Yb$_{2}$PI (R-3m) by HSE06 => calculated band gap 0.89 eV
Li$_{3}$Mg$_{2}$AuO$_{6}$ (C2/m) by HSE06 => calculated band gap 3.57 eV
Cs$_{2}$LiSmBr$_{6}$ (Fm-3m) by HSE06 (remark: 4f levels left out) => calculated band gap 5.19 eV
C$_{3}$H$_{5}$NS$_{2}$ (P-1) by HSE06 => calculated band gap 3.83 eV
MgMnFeO4 (P4122) by HSE06 => calculated band gap 2.26 eV
Tl2MnAs2S5 (Cmce) by HSE06 => calculated band gap 2.36 eV
LaFeZnAl$_{2}$ (P4/mmm) by r2SCAN => calculated band gap 0.00 eV
AgICl (C2/m) by HSE06 => calculated band gap 0.19 eV
LiFe$_{3}$Cl$_{8}$ (C2/m) by HSE06 => calculated band gap 1.69 eV
SrEuAl$_{3}$O$_{7}$ (Cmm2) by r2SCAN => calculated band gap 0.68 eV
Tl3UNp3S8 (R-3m) by HSE06 => calculated band gap 1.20 eV
Ba$_{2}$Ni$_{3}$CuSi$_{2}$ (P3m1) by r2SCAN => calculated band gap 0.00 eV